hybrid DFT (HSE06) predicts that magnesium orthotellurate (R-3, No. 148) has a calculated energy gap of 5.16 eV.
an optimally tuned hybrid with spin-orbit coupling predicts that Mg5Te4S (I-4m2, No. 119) has a calculated energy gap of 3.70 eV.